## V2NAs (space group P63/mmc)
r2SCAN meta-GGA results
DOS near EF (about ±0.2 eV): 0.772 states/eV per atom

## Ti₄WCu₃ (space group P4/mmm, tetragonal), in the unit cell of Ti₄WZn₃
HSE06 hybrid DFT results
net magnetization: 0.41 μB per atom

## GaCl₃ (space group P1̄, triclinic), at p = 3 GPa
r2SCAN+D3(BJ) results
remark: doubtful
⟨dNN⟩: 2.142 angstrom
shortest bond length from Ga to its first coordination sphere: 2.099 angstrom
maximum first-shell bond length around gallium: 2.362 angstrom

## ZrPt₈ (space group I4/mmm, tetragonal)
DFT (PBEsol) results
cell volume per atom: 15.4 Å³ per atom

## Au₅InSb (space group P4/mmm, tetragonal)
optB86b-vdW results
cell volume per atom: 20.4 Å³ per atom

## K₂Tl₃InBr₆ (space group C2, monoclinic)
LAK results
calculated electronic band gap: 2.89 eV

## MgSi2 (space group R-3m)
DFT (PBEsol) results
DOS near EF (about ±0.2 eV): 0.269 states/eV per atom
average Fermi velocity: 8.054 10⁵ m/s
ħω_p (directional average): 5.200 eV
Drude plasma frequency for light polarized in the basal plane: 4.346 eV
bare c-axis plasma frequency ωp,c: 6.584 eV
ρ0λ averaged over transport directions: 15.88 10⁻¹⁶ Ω m²

## RbSnAs (space group P3m1)
PET-MAD-S 1.6 (machine-learned potential) results
ΔHf: -0.48 eV/atom

## SrPt₂GeAl (space group I4̄m2, tetragonal)
DFT (PBEsol) results
intrinsic resistivity at 300 K: 17.3 μΩ-cm

## PtPdAl₂ (space group Fm3̄m, cubic)
revTPSS results
ΔHf: -0.93 eV/atom

## TaNb₄N₅ (space group P6̄m2, hexagonal)
DFT (PBEsol) results
elastic modulus C33: 816.7 GPa
elastic modulus C44: 238.1 GPa
Poisson's ratio νH in the Hill approximation: 0.223
longitudinal wave velocity of the polycrystalline aggregate: 8.201 km s⁻¹
S-wave velocity of the polycrystalline material: 4.895 km s⁻¹
Debye temperature ΘD from the average sound velocity: 733.1 K

## Sc₄La₃BiO₁₂ (space group P1, triclinic), +2% (001) biaxial strain, out-of-plane dimension fixed
r2SCAN meta-GGA results
⟨dNN⟩: 2.154 angstrom
shortest bond length from O to its first coordination sphere: 2.038 angstrom
maximum first-shell bond length around oxygen: 2.506 angstrom

## tetragonal SiS₂ (space group I4̄2d, tetragonal)
HSE06 hybrid DFT results
calculated electronic band gap: 4.23 eV

## IrRh₂Zn (space group I4/mmm, tetragonal)
r2SCAN meta-GGA results
calculated electronic band gap: 0.00 eV

## MgWRh₂ (space group P4/mmm, tetragonal)
r2SCAN meta-GGA results
cell volume per atom: 14.8 Å³ per atom

## SnZn₄Se₅ (space group Imm2, orthorhombic)
HSE06 hybrid DFT results
ΔHf: -0.69 eV/atom

## HfTi₂Pt₄P₄ (space group I4̄2m, tetragonal)
PBEsol+DMFT results
maximum PM-phase persistent d-shell moment: 0.000 μ_B
maximum equal-time d-shell moment: 1.541 μ_B

## ZnGa₂STe₂Se (space group P1, triclinic)
PBEsol+D3(BJ) results
hole conductivity effective mass (directional harmonic mean): 0.203 mₑ
E_mix (ref. ZnGa₂SSe₃ and ZnGa₂STe₃, both P1): 14.17 meV per atom

## Ba₈Si₃GeO₁₆ (space group Pm, monoclinic)
r2SCAN+rVV10 results
calculated electronic band gap: 5.35 eV

## Ru₂GeSb (space group Pmc2₁, orthorhombic)
HISS+SOC results
calculated electronic band gap: 0.00 eV

## Sn₃PbTe₄ (space group Pm3̄m, cubic)
WC results
cell volume per atom: 32.3 Å³ per atom

## Pb5Se4Te (space group R-3m)
HSE06 hybrid DFT results
remark: without LO-TO splitting
highest phonon wavenumber at q = 0 (without LO–TO splitting): 148 cm-1

## PbClI (space group P3m1, trigonal)
r2SCANh results
calculated electronic band gap: 3.53 eV

## MgZnSn₂O₆ (space group R3, rhombohedral)
MACE-MPA-0 (machine-learned potential) results
bulk modulus K: 147 GPa